First-principles data

Crystal & Symmetry & System & Method & Remark & Result \\
\hline
Ca (single atom) / free-standing pristine 1L 1H-MoS2 & - & at its landing site & r2SCAN+rVV10 & the spin state depends on the k-mesh & atomic moment of calcium by Hirshfeld analysis 0.40 μB; net spin magnetization 2 μB \\
co-substituted layered hexagonal Al0.67Sc0.33N (no buckling allowed) with Be at a cation fraction of 8.33% and O at an anion fraction of 8.33% & - & relaxed lattice parameters and positions (zero stress), one Al28Sc16Be4N44O4 SQS, no configurational averaging & DFT (PBEsol) & not checked against measurements & a-axis lattice parameter 3.393 Å; unit-cell edge c 4.310 Å \\
tantalum–bismuth neutral-atom pair in isolation & - & zero of energy at infinitely separated atoms, lowest electronic state obtained & scalar-relativistic MP2 & not checked against measurements; lacks spin-orbit coupling, which matters here & interaction potential at an internuclear distance of 1.2 Å 149.3 eV; interaction potential at an internuclear distance of 1.3 Å 98.90 eV; interaction potential at an internuclear distance of 1.4 Å 65.37 eV; interaction potential at an internuclear distance of 1.5 Å 43.14 eV; interaction potential at an internuclear distance of 1.6 Å 28.23 eV; interaction potential at an internuclear distance of 1.8 Å 10.81 eV \\
dissociation of adsorbed cyclo[CH2CH2CH2CHCH] into cyclo[CH2CH2CHCHCH]* and H* on Rh(111) & - & - & rev-vdW-DF2 & - & transition-state C–H bond length for the bond being broken 1.42 Å; modulus of the imaginary harmonic frequency of the transition structure on a rigid slab 693 cm^-1; Bader charge on the adsorbate in the transition state (net) -0.03 e; zero-point vibrational energy correction to the forward reaction barrier -0.17 eV \\
a free-standing (110) film of 8 cation layers cut from tetragonal (P42/nmc) Hf0.5Zr0.5O2 & - & indexed on a 3.6 × 3.6 × 5.2 Å cell, Hf and Zr in alternate planes, with 2 H2O taken up on each face per 26 Å² cell & r2SCAN+rVV10 & the same calculation in HSE06 missed its lab check; it may have no barrier to the lower form; sensitive to the arrangement of H; only metastable; the k-mesh can miss a band edge & ionisation energy I from bulk Ev (mean of top and bottom faces) 6.03 eV \\
tetragonal Hf0.5Zr0.5O2:Al,P (P42/nmc, 9.38% Al and 9.38% P relative to all cations) & - & relaxed lattice parameters and positions (zero stress), one Hf13Zr13Al3P3O64 SQS, no configurational averaging & r2SCAN+rVV10 & the tetragonal cell is distorted, and is tetragonal only on average & effective coordination number of aluminum 5.5; average bond length lav of Al 1.920 Å; effective coordination number of hafnium 6.4; average bond length lav of Hf 2.123 Å; effective coordination number of zirconium 6.3; average bond length lav of Zr 2.124 Å \\
amorphous In-Zn oxide (In:Zn = 1:3) & - & O atom (neighbours Zn at 1.97 Å (which has 4 O), Zn at 1.98 Å (4 O), In at 2.09 Å (5 O), Zn at 2.37 Å (4 O); 2.52 Å from the defect) at an O vacancy holding one H (charge +1; as H on metal; the missing O was bonded to 1 In and 3 Zn; nearest metals Zn at 1.9 Å, Zn at 2.0 Å, In at 2.3 Å, Zn at 2.4 Å and Zn at 3.1 Å) & LAK on r2SCAN geometries & such values missed their lab check; a learned potential made the glass & ¹⁷O NMR quadrupolar coupling parameter C_Q 3.72 MHz; EFG asymmetry parameter η 0.66 \\
Ta & Im-3m & C trapped at a vacancy, C next to 6 Ta & DFT (r2SCAN) & - & net Bader charge of carbon -1.93 e; V_Bader(C) 10.7 Å^3 \\
a single Pd adatom on bare Si(100), with buckled dimers (p(2×2)) & - & - & transition-state theory on r2SCAN+rVV10 & this method missed its lab check on barriers & rate constant k_hop(25 °C) per path, easiest direction 4300 s⁻¹; rate constant k_hop(100 °C) per path, easiest direction 230000 s⁻¹; rate constant k_hop(250 °C) per path, easiest direction 2.2e+07 s⁻¹; rate constant k_hop(400 °C) per path, easiest direction 2.7e+08 s⁻¹ \\
*SiH2CH3 → *SiHCH3 + *H on TaSi2(10-12) (Si-terminated) & - & - & r2SCAN+rVV10//rev-vdW-DF2 & not checked against measurements; the surface itself rearranges & energy change of the surface reaction, each species adsorbed on its own -0.36 eV \\
initially unpassivated InP(110) with hydrogen adsorbed to an areal density of 8.2 atoms/nm² & - & removal of one surface atom as PH3(g), 1.47 nm^2 surface supercell & RPBE//r2SCAN+rVV10 & not checked against measurements; an upper bound & energy of removal at the most favourable site found, using surface ligands where any are needed 0.50 eV \\
gallium(III) nitride (GaN) & - & In incorporated on the Ga sublattice, direction-averaged value for charge-neutral defects & r2SCAN + T-matrix and Boltzmann transport & this method missed its lab check & critical defect concentration for a 10% drop in κL at 300 K 1.2e+19 cm^-3; critical defect concentration for a 50% drop in κL at 300 K 1.9e+20 cm^-3 \\